Calculated properties

At the HSE06 hybrid DFT level, a substitutional Ru impurity at the In site in bixbyite diindium trioxide (S6-symmetric In site, charge +2, 3 unpaired electrons) shows an on-site force constant of Ru (softest direction) of 25.0 eV/Å², an on-site force constant of Ru (intermediate direction) of 34.6 eV/Å² and an on-site force constant of Ru (stiffest direction) of 34.6 eV/Å².